Calculated properties

We ran optB88-vdW//rev-vdW-DF2 on COOH adsorbed on Rh(111) precovered with 2.5 Me-amd per nm² (1.57 nm² cell, Me-amd: N,N'-dimethylacetamidinate) (remark: the same calculation in rev-vdW-DF2 missed its lab check on clean surfaces; the clean surface's cell may differ in width) and found that its coverage-induced change in adsorption energy from the clean surface (positive if weaker) is -0.34 eV.
When CH₃CH(CH₃)OH on the Ru(0001) surface at a hexafluoroacetylacetonate precoverage of 1.3 nm⁻² (1.59 nm² cell, hfac: hexafluoroacetylacetonate) is calculated with RPBE//rev-vdW-DF2 (remark: the same calculation in rev-vdW-DF2 missed its lab check on clean surfaces; the clean surface's cell may differ in width), the coverage-induced change in adsorption energy from the clean surface (positive if weaker) is -0.26 eV.
We ran rev-vdW-DF2 on Mo(321) precovered with 16.2 B per nm², with adsorbed Mo(N(CH₃)₂)4 (simulation cell of 1.67 nm² in the surface plane) (remark: this method missed its lab check on clean surfaces; includes a transfer of charge that depends on the cell, and is probably overstated; an adsorbed state may be short-lived; the clean surface was searched harder than the layer; it binds differently on the clean surface) and found that its coverage-induced change in adsorption energy from the clean surface (positive if weaker) is 2.75 eV.
When Ir(CH2CHCH2)3 adsorbed on Ir(111) precovered with 5.0 CH3C per nm² (1.61 nm² cell) is calculated with r2SCAN+rVV10//rev-vdW-DF2 (remark: the same calculation in rev-vdW-DF2 missed its lab check on clean surfaces; it binds differently on the clean surface), the coverage-induced change in adsorption energy from the clean surface (positive if weaker) is 0.72 eV.
When SiHI2 adsorbed on Co/Si-terminated CoSi(100) precovered with 1.9 (EtCp) per nm² (1.56 nm² cell) is calculated with optB88-vdW//rev-vdW-DF2 (remark: the same calculation in rev-vdW-DF2 missed its lab check on clean surfaces; the clean surface's cell may differ in width), the coverage-induced change in adsorption energy from the clean surface (positive if weaker) is 0.10 eV.
We ran r2SCAN+rVV10//rev-vdW-DF2 on Si2Cl6 adsorbed on Si-terminated CoSi2(111) precovered with 2.7 Me-amd per nm² (1.49 nm² cell, Me-amd: N,N'-dimethylacetamidinate) (remark: the same calculation in rev-vdW-DF2 missed its lab check on clean surfaces; the layer has a lower arrangement that the search missed; the clean surface's cell may differ in width) and found that its coverage-induced change in adsorption energy from the clean surface (positive if weaker) is -0.11 eV.